Calculated properties

With PBEsol+DMFT, we obtain for Ru3PdCo4 [P-6m2] (remark: not the ground state) a calculated band gap of 0.00 eV.
Calculations on NiPd [Cmcm] (spins ferromagnetic) with PBEsol+SOC yield a calculated band gap of 0.00 eV.
With HSE12s, we obtain for Sc3AsSeS [Imm2] (-1.5% biaxial strain in the (001) plane) a calculated band gap of 0.00 eV.
Calculations on CdSiSbAs [I2_12_12_1] with revM06 yield a calculated band gap of 1.97 eV.